First-principles data

(001)-cut slab of alpha-PbO₂-type TiO₂ (Pbcn) with 3 cationic layers and vacuum on both sides, indices in the a, b, c = 4.5, 5.5, 4.9 Å setting, adsorbate-free
functional: HSE06 on r2SCAN+rVV10 geometries
remark: this method missed its lab check; the k-mesh can miss a band edge
ionisation energy (from the bulk band edge, mean of both faces): 8.21 eV

vacuum-separated HfO₂ (111) slab containing 2 cation layers and constructed from the monoclinic structure (space group P21/c), nothing adsorbed on either face
functional: HSE06 on r2SCAN+rVV10 geometries
remark: not checked against measurements; the k-mesh can miss a band edge
ionisation energy (mean of both faces): 7.88 eV
electron affinity (mean of both faces): 2.19 eV
computed band gap (counting any surface states): 5.69 eV

a free-standing (100) film of 6 cation layers cut from antipolar orthorhombic (Pbca) ZrO2, indexed on a 10.1 × 5.3 × 5.1 Å cell, with 1 × (O replaced by 2 Cl) on each face per 27 Å² cell
functional: one-shot HSE06 on r2SCAN+rVV10 orbitals and geometries
remark: not checked against measurements; the k-mesh can miss a band edge
ionisation energy (mean of both faces): 8.49 eV
electron affinity (mean of both faces): 4.24 eV
computed band gap (counting any surface states): 4.25 eV

Pca2_1 Hf₀.₅Zr₀.₅O₂ (011) slab in vacuum (8 cation layers), polar c axis, alternating Hf and Zr planes, 1×2 supercell, 3 F⁻ adsorbed on the positive surface and 3 O replaced by F on the negative surface per 75 Å² cell
functional: r2SCAN+rVV10
remark: not checked against measurements; the k-mesh can miss a band edge
ionisation energy (polarization's positive face): 6.89 eV
ionisation energy (polarization's negative face): 6.90 eV
electron affinity (polarization's positive face): 2.84 eV
electron affinity (polarization's negative face): 2.85 eV
computed band gap (counting any surface states): 4.05 eV